DFT results

HSE06//r²SCAN+rVV10 gives the reaction OH(surface) + 1/2 F2(g) → F(surface) + 1/2 O2(g) + 1/2 H2(g) on hydroxylated monoclinic HfO2(-111), with 2.3 terminal OH and 2.3 bridging OH per nm², after replacing 3.1 OH per nm² by F (1.31 nm² cell) (remark: not checked against measurements) a mean reaction energy between zero coverage and this coverage of -0.79 eV.
rev-vdW-DF2//r²SCAN+rVV10 gives the reaction H2S(g) → S(surface) + H2(g) on bare Mo(110) following sulfur adsorption, 14.3 × 10¹⁴ cm⁻² S added (lateral cell area of 0.84 nm²) (remark: r2SCAN+rVV10 missed its lab check; a rebuilt layer, which a real surface needn't reach) a mean reaction energy between zero coverage and this coverage of -1.83 eV.
HSE06//r²SCAN+rVV10 predicts that the reaction HF(g) → HF(surface, split or whole) on Si(110), with one H on each top Si atom, after adsorbing 4.8 HF per nm² (1.25 nm² cell) (remark: r2SCAN+rVV10 missed its lab check on metals; a rebuilt layer, which a real surface needn't reach) has a mean reaction energy between zero coverage and this coverage of -0.97 eV and an avg. reaction energy, initial coverage 3.2 nm⁻², final coverage as stated of -1.19 eV.
r²SCAN+rVV10 predicts that the reaction Cl(g) → Cl(surface) on bare Cu(111) following chlorine adsorption, 18.2 × 10¹⁴ cm⁻² Cl added (lateral cell area of 0.66 nm²) (remark: this method missed its lab check; a rebuilt layer, which a real surface needn't reach; r2SCAN+rVV10's magnetism here may be an artefact) has a mean reaction energy between zero coverage and this coverage of -2.84 eV.
rev-vdW-DF2//r²SCAN+rVV10 gives the reaction O(surface) + Br2(g) → 2 Br(surface) + 1/2 O2(g) on initially bare anatase TiO2(101), after replacing 0.9 O per nm² by 2 Br each (1.16 nm² cell) (remark: not checked against measurements) a mean reaction energy between zero coverage and this coverage of 0.65 eV.
RPBE//r²SCAN+rVV10 predicts that the reaction HF(g) → F(surface) + 1/2 H2(g) on bare Al(111) following fluorine adsorption, 1.2 × 10¹⁴ cm⁻² F added (lateral cell area of 0.83 nm²) (remark: r2SCAN+rVV10 missed its lab check) has a mean reaction energy between zero coverage and this coverage of -1.14 eV.
HSE06//r²SCAN+rVV10 gives the reaction NH2(surface) + 1/2 Br2(g) → Br(surface) + 1/2 N2(g) + H2(g) on NH$_{2}$/NH-bearing a-Si$_{3}$N$_{4}$ in a rearranged geometry after 3.4 NH$_{2}$ → Br substitutions per nm² (lateral cell area of 1.16 nm²) (remark: not checked against measurements; a rebuilt layer, which a real surface needn't reach; its edge-sharing tetrahedra may be unusually reactive; one patch of a glass that a learned potential made) a mean reaction energy between zero coverage and this coverage of 0.29 eV.
HSE06//r²SCAN+rVV10 predicts that the reaction O(surface) + H2S(g) → S(surface) + H2O(g) on rearranged form of bare β-Ga2O3(010), after replacing 5.1 O per nm² by S (lateral cell area of 1.37 nm²) (remark: not checked against measurements) has a mean reaction energy between zero coverage and this coverage of -1.00 eV and an avg. reaction energy, initial coverage 2.9 nm⁻², final coverage as stated of -0.61 eV.
r²SCAN+rVV10 gives the reaction O(surface) + 2 HF(g) → 2 F(surface) + H2O(g) on (101) face of low cristobalite (SiO$_{2}$), starting from 4.9 F nm⁻², following replacement of 0.6 O nm⁻² at a ratio of 2 F per O (lateral cell area of 1.63 nm²) (remark: not checked against measurements) a mean reaction energy between zero coverage and this coverage of -0.83 eV.
rev-vdW-DF2//r²SCAN+rVV10 predicts that the reaction H(surface) + 1/2 Br2(g) → Br(surface) + 1/2 H2(g) on Si0.5Ge0.5(100)-(2×1), with one H on each dimer atom, after replacing 3.3 H per nm² by Br (1.23 nm² cell) (remark: r2SCAN+rVV10 missed its lab check on metals; one random arrangement of the alloy) has a mean reaction energy between zero coverage and this coverage of -1.36 eV.
RPBE//r²SCAN+rVV10 gives the reaction 1/2 I2(g) → I(surface) on bare Ir(111) following iodine adsorption, 11.8 × 10¹⁴ cm⁻² I added (lateral cell area of 0.76 nm²) (remark: r2SCAN+rVV10 missed its lab check; a rebuilt layer, which a real surface needn't reach) a mean reaction energy between zero coverage and this coverage of -0.34 eV and an avg. reaction energy, initial coverage 7.9 nm⁻², final coverage as stated of 0.12 eV.
rev-vdW-DF2//r²SCAN+rVV10 predicts that the reaction OH(surface) + HBr(g) → Br(surface) + H2O(g) on rearranged form of hydroxylated hexagonal La2O3(0001), with OH, after replacing 10.0 OH per nm² by Br (1.20 nm² cell) (remark: not checked against measurements; a rebuilt layer, which a real surface needn't reach) has a mean reaction energy between zero coverage and this coverage of -0.72 eV and an avg. reaction energy, initial coverage 7.5 nm⁻², final coverage as stated of -0.62 eV.
r²SCAN+rVV10 predicts that the reaction OH(surface) + HCl(g) → Cl(surface) + H2O(g) on hydroxylated monoclinic ZrO$_{2}$($\bar{1}$11) with a bridging OH coverage of 4.5 per nm², in which 1.5 OH per nm² have been replaced by Cl (lateral cell area of 1.33 nm²) (remark: not checked against measurements) has a mean reaction energy between zero coverage and this coverage of -0.62 eV and an avg. reaction energy, initial coverage 0.8 nm⁻², final coverage as stated of -0.61 eV.